First-principles data

FeIr2Rh [Pmm2], (110) surface, 6.5 Å film | optB88-vdW (remark: not the ground state) | density of states within about 0.2 eV of the Fermi level: 1.225 states/eV per atom | spin polarisation near the Fermi level: 1.75 % | largest spin moment on one atom: 2.690 μB
(100) tetragonal intermetallic BaAg2Zn2 surface [I4/mmm, no. 139], 7.1 Å thick film | r²SCAN (remark: doubtful) | density of states within about 0.2 eV of the Fermi level: 0.395 states/eV per atom
Nb2W2Mo [Fmm2], (010) surface, 9.0 Å film | r2SCAN+rVV10 | density of states within about 0.2 eV of the Fermi level: 0.718 states/eV per atom
cubic K3WS4 (potassium tungsten sulfide) [I-43m, no. 217], (001)-oriented surface, 7.6 Å thick film | WC (remark: doubtful) | density of states within about 0.2 eV of the Fermi level: 0.685 states/eV per atom